First-principles data

Ag$_2$MnSiSe$_4$ in I$\bar{4}$; DFT (r2SCAN); magnetic moment: 0.00 μB per atom